DFT results

Compound; Method; Remark; n-type barrier height [eV]; p-type barrier height [eV]
film of LaB6 on 4H-SiC(0001); r2SCAN with HSE06 band edges; this method failed its lab check; -0.87; 4.00
film of YC2 on SiGe(110); r2SCAN with HSE06 band edges; this method failed its lab check; 0.70; 0.33